First-principles data

Formula  Case  Theory  Remark  Result
oxygen at the coherent heterophase boundary joining the (111) plane of rhodium to the (0001) plane of ruthenium  area per solute 0.75 nm², surface cell ratio 1:1, relative rotation 0°, residual Ru strain -0.6% / -0.6%  PBEsol  the same calculation in r2SCAN missed its lab check; an idealized interface, with no sites tried inside the Ru; the conductor would break within itself first  Δ(2γ_int) per solute atom in the Rice-Wang model, solute on the Ru fracture surface (negative = embrittling) -4.16 eV
hydroxylated wurtzite ZnO(0001) (5.6 bridging OH/nm²) following adsorption of 3.7 HCl/nm²  removal of one surface atom as H2O(g), in-plane supercell area: 1.08 nm2  HSE06//r2SCAN+rVV10  not checked against measurements; a rebuilt layer, which a real surface needn't reach; an upper bound; the polar slab has an unscreened field  lowest-energy removal cost among the sites examined, any ligands taken off the surface 1.06 eV